{"formula": "HfV2O6", "sg": "C2/m", "xc": "r2SCAN+U", "net magnetization [μB per atom]": 0.00}
{"formula": "Li3GaSiO5", "sg": "Pna21", "xc": "r2SCAN meta-GGA", "net magnetization [μB per atom]": 0.00}
{"formula": "MgAl2Po4", "sg": "P-3m1", "xc": "r2SCAN+rVV10", "net magnetization [μB per atom]": 0.00}
{"formula": "LiMg2IO6", "sg": "R3", "xc": "r2SCAN meta-GGA", "net magnetization [μB per atom]": 0.00}
{"formula": "Th3B2N3", "sg": "Cmmm", "xc": "r2SCAN meta-GGA", "net magnetization [μB per atom]": 0.00}
{"formula": "LiBa3Pb3", "sg": "C2/m", "xc": "r2SCAN+rVV10", "net magnetization [μB per atom]": 0.00}
{"formula": "SrCu3Si2", "sg": "Cmcm", "xc": "r2SCAN meta-GGA", "net magnetization [μB per atom]": 0.00}
{"formula": "Cs4CaBr6", "sg": "R-3c", "xc": "r2SCAN+rVV10", "net magnetization [μB per atom]": 0.00}